DFT results

rhombohedral NbNa4S2F3 (R3m)
functional: HSE06+D3
magnetization M: 0.00 Bohr magnetons per atom

orthorhombic VCrO4
functional: GGA-PBE
magnetization M: 0.00 Bohr magnetons per atom

orthorhombic TcRb2OF4 (Immm)
functional: r²SCAN
magnetization M: 0.00 Bohr magnetons per atom

GdSb2O4Cl (P4/mmm)
functional: r2SCAN+rVV10
magnetization M: 0.00 Bohr magnetons per atom

orthorhombic Tl2Te (Immm)
functional: r²SCAN
magnetization M: 0.00 Bohr magnetons per atom

ReCoBe (Imma)
functional: r²SCAN
magnetization M: 0.29 Bohr magnetons per atom

tetragonal LuCsI4 (I-4)
functional: r2SCAN+rVV10
magnetization M: 0.00 Bohr magnetons per atom

orthorhombic BaSbCl (Pnma)
functional: HSEsol
magnetization M: 0.00 Bohr magnetons per atom

ilmenite SnTiO3
functional: r²SCAN
magnetization M: 0.00 Bohr magnetons per atom

tetragonal Al8Fe4Sc (I4/mmm)
functional: r²SCAN
magnetization M: 0.51 Bohr magnetons per atom

orthorhombic Cu3PbO4 (Imma)
functional: r²SCAN
magnetization M: 0.00 Bohr magnetons per atom

tetragonal CrMgRb2F6 (P4/mmm)
functional: HSE
magnetization M: 0.00 Bohr magnetons per atom